First-principles data

According to r2SCANh, monoclinic In2V2O7 (C2/m) has a heat of formation of -2.3 eV/atom.